Simulation summary

DD-PBE0 on HSE06 geometries predicts that Si_As-Ga_As in ZB GaAs (charge +1, spin 1, about Cs symmetry, nucleus: As with 4 Ga at 2.43 to 2.47 Å, 4.11 Å from the atom with the most spin, mean of 2 alike) (remark: the ground state is unsure) has a quadrupole coupling eQVzz/h of ⁷⁵As of 17.8 MHz and a net spin on the atom (in its Voronoi cell) of 0.050 electrons.